DFT results

Co (cobalt) (#194), freestanding 1.19-nm-thick (0001)-oriented thin film, thickness: 6 atomic layers, adsorbate: F (ordered, top side only), coverage: 9.6 atoms/nm²
functional: r2SCAN on rescaled PBEsol geometries
remark: this method missed its lab check on elements' work functions
mean work function φ (upper and lower surfaces): 5.53 eV

acetic acid adsorbed on fluorinated rutile GeO2(110), with 5.6 terminal F and 5.6 bridging F per nm², coverage 0.93 × 10¹⁴ cm⁻², molecular state
functional: rev-vdW-DF2//r2SCAN+rVV10
remark: not checked against measurements; depends on the slab's thickness; at best metastable, as a reacted form is lower in r2SCAN+rVV10
energy of adsorption, negative when adsorption is favorable: -0.42 eV